Simulation summary

r2SCAN+rVV10 predicts that an individual Ru adatom on Ru(0001) with a 25% monolayer coverage of S (remark: functionals disagree on its spin; the added element's arrangement is assumed) has a shortest interatomic distance to Ru at the equilibrium adsorption site (lowest in energy) of 2.42 Å, a perpendicular height over the clean surface's highest atom, in the most favorable site of 0.27 Å, a net Bader charge at the lowest-energy adsorption site of 0.34 e and a magnitude of the Hirshfeld atomic spin population N↑ − N↓ of the adatom at the minimum-energy site of 1.48 μB.